Simulation summary

Calculations on half-Heusler hafnium nickel tin [#216] with AM05 yield an elastic stiffness c33 of 267 GPa, an elastic stiffness c44 of 79.4 GPa and an elastic stiffness c66 of 79.4 GPa.
With r2SCAN+D3, we obtain for perovskite sodium manganese trifluoride an elastic stiffness c33 of 96.7 GPa, an elastic stiffness c44 of 21.4 GPa and an elastic stiffness c66 of 28.3 GPa.
With HSE06+D3, we obtain for α-Ti [P63/mmc] an elastic stiffness c33 of 247 GPa, an elastic stiffness c44 of 78.0 GPa and an elastic stiffness c66 of 76.5 GPa. In the lab, it shows a C33 of 181 GPa (hcp), a C44 of 46.7 GPa (hexagonal, single crystal, 293 K) and a C66 of 35 GPa (hcp).
Calculations on rock-salt PbTe [Fm-3m] with HSEsol yield an elastic stiffness c33 of 129 GPa, an elastic stiffness c44 of 16.4 GPa and an elastic stiffness c66 of 16.4 GPa. When it is measured, the C44 is 13.43 GPa (single crystal, 303.2 K).
Calculations on holmium manganite [#185] with vdW-DF-cx yield an elastic stiffness c33 of 338 GPa, an elastic stiffness c44 of 93.6 GPa and an elastic stiffness c66 of 54.6 GPa.
Calculations on paraelectric SbSI [Pnma] with vdW-DF3-opt2 yield an elastic stiffness c33 of 33.6 GPa, an elastic stiffness c44 of 23.7 GPa and an elastic stiffness c66 of 10.0 GPa.
Calculations on MnP-type nickel monosilicide [#62] with LDA yield an elastic stiffness c33 of 257 GPa, an elastic stiffness c44 of 122 GPa and an elastic stiffness c66 of 147 GPa.
With MS2, we obtain for Si2ON2 [Cmc21] an elastic stiffness c33 of 333 GPa, an elastic stiffness c44 of 142 GPa and an elastic stiffness c66 of 78.1 GPa.